Formula  Symmetry  Case  Functional  Distance from the Sn atom to its nearest neighbour, Mo (charge +1) [Å]  Displacement of the Sn atom from the lattice site (charge +1) [Å]  Distance from the Sn atom to its nearest neighbour, Mo (charge 0) [Å]  Displacement of the Sn atom from the lattice site (charge 0) [Å]  Distance from the Sn atom to its nearest neighbour, Mo (charge -1) [Å]  Displacement of the Sn atom from the lattice site (charge -1) [Å]
molybdenite (MoS2)  P6_3/mmc  Sn-for-S substitution (Sn_S)  DD-RSH-CAM  3.00  0.77  2.94  0.66  2.84  0.55